Calculated properties

AgLi₂Sr [Cmcm, no. 63]; HSE06 hybrid DFT (remark: doubtful); average DOS within approximately ±0.2 eV of the Fermi level 0.448 states/eV per atom
ordered Cd₀.₄Zn₀.₆S₀.₄Te₀.₆ [R3m, no. 160], +2% biaxial strain in the (0001) plane; DFT (PBEsol); V/N 27.3 Å3/atom
ScF3 [P63/mmc]; SCAN; average electron effective mass 3.53 mₑ
CrAsSiO [Pmmn, no. 59], spins up-down-up-down; r2SCAN meta-GGA; calculated band gap 0.00 eV